DFT results

[r2SCAN+rVV10] Y₂BiO₂ (I4/mmm): formation energy = -2.99 eV per atom
[r2SCAN] Nb2Cr2C3 (Cmcm): magnetization M = 0.00 Bohr magnetons per atom